Computed values

At the SevenNet-0 (machine-learned potential) level, EuScMn$_{4}$P$_{4}$ (space group P2/m, #10) shows a lowest zone-centre optic mode frequency (negative when imaginary) of 96.10 cm-1. At the PBE+D3(BJ) level, TiReS$_{4}$ (space group P$\bar{6}$m2, #187) (using the WReS$_{4}$ cell parameters) shows a computed band gap of 0.00 eV. At the MACE-MPA-0 (machine-learned potential) level, Ti$_{2}$WNiSi$_{4}$ (space group Pm, #6) ((100) plane strained biaxially by -3%) shows a strain energy E$_{s}$ of 17.22 meV atom⁻¹ and a mean biaxial stress (tension positive) of -6.758 GPa. According to SevenNet-0 (machine-learned potential), CrMoN$_{2}$ (space group P3m1, #156) has an atomic volume of 9.7 Å3/atom. At the PBE level, Sr$_{3}$MgNb$_{2}$O$_{9}$ (space group P$\bar{3}$m1, #164) (-0.5% uniaxial strain parallel to [11$\bar{2}$0]) shows a m$_{e}$* of 0.70 m0. According to HSE06@PBE, Cs$_{2}$BaPbCl$_{6}$ (space group P4/mmm, #123) has a computed smallest direct gap of 3.577 eV. At the r2SCAN level, ZrMoSi$_{4}$ (space group P2, #3) ((010) plane strained biaxially by -0.8%) shows a unit cell dimension a of 4.778 Å, a length of lattice vector b of 6.642 Å, a length of lattice vector c of 8.313 Å, a mass per unit volume of 5.657 g cm⁻³, an average nearest-neighbour interatomic distance of 2.562 Å and a minimum first-shell coordination distance d$_{min}$ of Zr of 2.635 Å. According to r2SCAN, Pb2TiSnO6 (space group Pmm2) (remark: doubtful: it includes the strain energy of another functional's geometry) has an enthalpy of formation of -2.13 eV/atom. At the WC level, HfTiN2 (space group P4/mmm) shows an atomic volume of 10.6 Å3/atom. According to MS2, a 2D slab of ordered TaSe$_{1.5}$S$_{0.5}$ (remark: doubtful) has a work function Φ of 5.68 eV. At the MACE-MPA-0 (machine-learned potential) level, CdZn3O4 (space group Cm) (at 8 GPa) shows an atomic volume of 12.7 Å3/atom. At the PBEsol level, WMoC (space group R3m, #160) shows a near-Fermi-level density of states (DOS, window half-width ≈ 0.2 eV) of 0.485 states/eV per atom, a mean Fermi speed of 5.866 10⁵ m/s, an orientationally averaged unscreened plasma frequency of 6.234 eV, an intraband plasma frequency ω$_{p}$ (E ∥ ab) of 6.654 eV, a Drude ħω_p (c-axis component) of 5.296 eV and an orientation-averaged ρλ product of 8.315 10⁻¹⁶ Ω m². At the LDA+U level, Bi2FeAlO6 (space group R3) (+1% uniaxial strain along [0001]) shows a net magnetization of 0.50 μB/atom. According to revPBE+D3(BJ), Li3Zn (space group Fm-3m) (remark: without LO-TO splitting) has a highest phonon wavenumber at q = 0 (without LO–TO splitting) of 427 cm-1. According to MACE-MPA-0 (machine-learned potential), Ga$_{6}$Al$_{2}$SbAs$_{7}$ (space group P3m1, #156) has an atomic volume of 24.3 Å3/atom. According to r2SCAN, Ti$_{2}$Nb$_{3}$MoN$_{6}$ (space group Cm, #8) has a near-Fermi-level density of states (DOS, window half-width ≈ 0.4 eV) of 0.406 states/eV per atom.